DFT results

| Formula | System | Functional | Remark | Segregation energy from a substitutional site in bulk TiSi2 (negative if bound) [eV] |
|---|---|---|---|---|
| TiSi₂ (Strukturbericht C54), (113) twin boundary, P on Ti site | substituting on the most open Ti site, one solute atom per 0.72 nm², with a the shortest axis and c the longest | DFT (r2SCAN) | not checked against measurements; the solute relaxes over 1 Å off that site | -1.94 |